Computed values

According to PBEsol, MnCr2WO8 (010) (Cmmm) (film thickness 9.6 Å) (remark: not the ground state) has a magnetization M of 0.72 μB/atom. According to PET-OMAD-S (machine-learned potential), AlP3 (R-3m) has a C44 of 29.01 GPa, a Poisson's ratio (Hill) of 0.289, an isotropic aggregate V_P of 6.290 km s⁻¹, a polycrystalline transverse sound velocity of 3.428 km s⁻¹ and a Debye temperature from elastic constants of 448.2 K. According to LDA, BaRuP (100) (P4/nmm) (film thickness 4.0 Å) (remark: doubtful: it includes the strain energy of another functional's geometry) has a specific surface energy of 1.11 J/m². At the vdW-DF-cx level, Au substituting for Ti in B11 TiAg (P4/nmm) (1 in 16) (remark: doubtful: it includes the strain energy of another functional's geometry) shows a substitution energy of 0.17 eV. According to OFR2, Ca3Zn (010) (Pnma) (film thickness 14.9 Å) has a mean density of states in a window of roughly ±0.2 eV centred on E_F of 1.072 states/eV per atom. At the r2SCAN level, a film with its surfaces parallel to the (100) planes of HfGe2BiO8 (~10 Å thick, outermost O replaced by Se) (remark: doubtful) shows a mean density of states in a window of roughly ±0.2 eV centred on E_F of 0.134 states/eV per atom. At the r2SCAN+SOC level, a neutral vacant Mo site (site 1 of 2) in HfNbMo2N4 (P3m1) (32-atom host supercell) shows a mean density of states in a window of roughly ±0.4 eV centred on E_F of 0.405 states/eV per atom. According to rVV10, an Y atom occupying a Sr lattice site in SrPdAg4 (F-43m) (1 out of 4) (remark: doubtful: the average over energy may be far from the value at the Fermi level itself, and can even change the other way) has a mean density of states in a window of roughly ±0.4 eV centred on E_F of 0.340 states/eV per atom. At the r2SCAN level, ZrCoGe (001) (Pnma) (film thickness 10.7 Å) shows a specific surface energy of 2.53 J/m². At the WC level, Ti3Pd4In2 (P-3m1) (remark: doubtful: it includes the strain energy of another functional's geometry) shows a heat of formation of -0.52 eV atom⁻¹. At the HSE06 level, NiAuSnSb (11-20) (P3m1) (film thickness 6.2 Å) shows a work function φ of 4.64 eV. According to r2SCAN, ZrTi2Te4 (C2/m) has a cell parameter a of 14.74 angstrom, a unit-cell edge length b of 3.888 angstrom, a lattice parameter c of 7.179 angstrom, a theoretical density of 6.431 g/cc, an average nearest-neighbor distance of 2.803 angstrom and a lattice parameter β (conventional cell) of 119.0 degrees. According to r2SCAN, an I atom occupying a Cl lattice site in strontium copper oxychloride (Sr2CuO2Cl2) (I4/mmm) (1 out of 10) has a substitution energy of 1.64 eV. According to HISS, ZrRhAu (I4mm) has a mean density of states in a window of roughly ±0.2 eV centred on E_F of 0.344 states/eV per atom and a mean Fermi velocity ⟨v_F⟩ of 3.207 10⁵ m/s. According to r2SCAN, Ca2Ir2InSn3 (Cm) has a heat of formation of -0.62 eV atom⁻¹. At the OFR2 level, AgAuAsPO4 (Pm) (remark: doubtful: it includes the strain energy of another functional's geometry) shows a heat of formation of -0.85 eV atom⁻¹. At the r2SCAN level, SrZn2GeSi (100) (I4mm) (film thickness 8.7 Å) shows an average nearest-neighbor distance of 2.627 angstrom, a slab thickness d between the centres of the outermost atoms of 6.623 angstrom and a shortest interatomic contact of 2.414 angstrom. According to PET-OMAD-S (machine-learned potential), a Pb atom occupying a Sb lattice site in La6RhSb2 (P31m) (1 out of 6) has a substitution energy of 1.30 eV. According to HSE06, a film with its surfaces parallel to the (110) planes of Au3Sn2Sb (film thickness ~13 Å, plane indexed on the ordered lattice) (remark: doubtful) has a mean density of states in a window of roughly ±0.2 eV centred on E_F of 0.361 states/eV per atom. According to r2SCAN, CdSnZnO3 (P21/m) has a cell volume per atom of 14.0 Å³ per atom. At the r2SCAN level, a Ge atom occupying a Hg lattice site in Cu2HgSnS4 (I-42m) (1 out of 4) shows a theoretical E_LUMO − E_HOMO of 0.000 eV. At the PBEsol level, the (100) surface of La2Cu2O5 (C2/m) (12.2 Å film) shows a specific surface energy of 0.56 J/m². At the r2SCAN level, iron vanadate-IV (remark: not the ground state; doubtful) shows a m_e* of 1.50 m_0. According to r2SCAN, the (10-11) surface of La4ZnAl2 (R-3m) (13.4 Å film) has a work function φ of 2.97 eV. According to r2SCAN+D3(BJ), an As atom occupying a Se lattice site (next to 3 Hf) in Hf2PtS4Se2 (P3m1) (As doping level: 7.14%) (remark: doubtful: the k-mesh, or the interpolation on it, may be too coarse) has an average distance from the impurity site to the 3 nearest atoms of 2.630 angstrom. According to r2SCAN, a Sr atom occupying a Hf lattice site in dihafnium sulfide (Hf2S) (P63/mmc) (1 out of 16) has a substitution energy of 1.93 eV. At the PET-OMat-S (machine-learned potential) level, a neutral vacant Pt site in MgTiPtPd (F-43m) (32-atom supercell, elemental reference states) shows an E_form of 2.50 eV. According to HSEsol, Pd9In2Sb (P4/mmm) has a mean density of states in a window of roughly ±0.4 eV centred on E_F of 0.366 states/eV per atom. At the WC level, a P atom occupying a Si lattice site (site 5 of 7) in Si7C (Pm) (P doping level: 7.14%) shows a mean density of states in a window of roughly ±0.4 eV centred on E_F of 0.201 states/eV per atom. According to HSE06, a Cl atom occupying a Se lattice site (next to 1 Hg and 3 Mg) in ordered Mg0.5Hg0.5Se (Pmn21) (1 out of 16) (remark: doubtful: it includes the strain energy of another functional's geometry) has a substitution energy of 0.29 eV. At the CAM-B3LYP level, BeHg3Te4 (I-42m) shows a theoretical widest band gap in the vicinity of the Fermi level of 3.048 eV and a theoretical E_LUMO − E_HOMO of 3.048 eV. At the DD-r2SCANH level, a neutral Cu interstitial in Rb2CdCl2Br2 (I4/mmm) (35-atom cell) shows a maximum atom-resolved spin moment of 0.094 μ_B.